First-principles data

At the PBE level, the (100) surface plane of Al4Cu3 (C2/m, monoclinic) (4.4 Å film) shows a surface energy of 1.02 J/m2.

According to PBEsol, a neutral iridium vacancy in A15 IrNb3 (32-atom cell) has a density of states within about 0.4 eV of the Fermi level of 0.856 states/eV per atom.

According to PBE, copper at the gold position in AuMg3 (P63/mmc, hexagonal) (1 in 8) has a substitution energy of 1.48 eV.

At the rSCAN level, Li4GeS4 (Cmcm, orthorhombic) (remark: doubtful) shows a hole mass (harmonic mean over directions) of 1.136 m_e.

At the MACE-MPA-0 (machine-learned potential) level, ordered Cd0.2Zn0.8S (R3m, rhombohedral) (remark: without LO-TO splitting) shows a highest zone-center phonon frequency of 320 cm-1.

According to PBEsol, a neutral Y-on-Sc antisite (site 1 of 3) in YSc2N3 (P2/m) (24-atom cell, from the pure elements) has a formation energy of 0.42 eV.

According to PBE+D3, a two-dimensional crystal of alpha-SnO (3 layers) has a computed smallest direct gap of 1.897 eV. Measurements on bulk SnO (P4/nmm) find a smallest direct gap of 2.27 eV.

According to PBEsol, a neutral nitrogen vacancy in B1 ZrN (32-atom cell) has a density of states within about 0.4 eV of the Fermi level of 0.350 states/eV per atom.

According to rSCAN, the (111) surface plane of Cu (8.4 Å film) has a work function of 4.92 eV. Experimentally, it has a work function of 4.94 eV (single crystal, (111) face, clean surface).

According to vdW-DF-cx, the (010) surface of NiCu2 (Immm) (3.5 Å film) (remark: doubtful) has a work function of 4.73 eV.

At the PBE level, FeTeSe (Pmn21, orthorhombic) shows a computed band gap of 0.24 eV.

According to PBE, a neutral O vacancy (next to 1 Ge and 2 Hf) in HfGeO4 (Cmmm) (24-atom cell) has a mean outward shift of the defect site's first shell of neighbours of -0.113 Å and a largest shift of a host atom of 0.538 Å.

According to PET-OMat-S (machine-learned potential), the (11-20) surface plane of ordered CdS0.6Se0.2Te0.2 (R3m, rhombohedral) (8.5 Å film) has a surface energy of 0.24 J/m2.

At the PBE level, the (11-20) surface of Hf2N2S (P63/mmc) (7.2 Å film) shows an ionization energy of 6.24 eV.

According to r2SCAN+D3(BJ), the (100) surface plane of GaSb (I-4m2, tetragonal) (8.2 Å film) (remark: doubtful: it includes the strain energy of another functional's geometry) has a surface energy of 0.63 J/m2.

According to PBEsol, CuAgClBr (P3m1, trigonal) has a mean electron effective mass of 0.14 m_e.

According to HSEsol, ZnCd5S6 (P3m1, trigonal) has a computed widest gap near the Fermi level of 2.135 eV and a computed gap between filled and empty levels of 2.135 eV.

According to HSE06, the (10-10) surface plane of SnPbS2 (R-3m, rhombohedral) (7.3 Å film) has a computed smallest direct gap of 1.425 eV.

At the PBE+D3 level, sulfur at the fluorine position in LiF2H (R-3m, rhombohedral) (1 in 16) shows a substitution energy of 6.20 eV.

According to PBEsol, a two-dimensional crystal of Pt3Se5S has a lattice constant a of 6.353 Å, a lattice constant b of 11.01 Å, a mean distance to the nearest neighbour of 2.451 Å, a height between the outermost atoms of 2.623 Å and a mean distance from S to its 3 nearest neighbours of 2.395 Å.

According to SCAN, Al substituting for Si (next to 4 Si) in Si4Ge3Sn (P3m1) (6.25% Al) has a density of states within about 0.4 eV of the Fermi level of 0.081 states/eV per atom.

At the rev-vdW-DF2 level, N substituting for S (next to 3 Zn) in SnZnS2 (R-3m) (1 in 16) shows a substitution energy of 1.47 eV.

According to LDA, the (110) surface of Na2Te (Fm-3m) (7.8 Å film) has an ionization energy of 4.76 eV.

According to PBEsol, a neutral platinum vacancy (4-fold site) in Pt2NaSe3 (P63mc, hexagonal) (24-atom cell) has a mean outward shift of the defect site's first shell of neighbours of 0.147 Å and a largest shift of a host atom of 1.034 Å.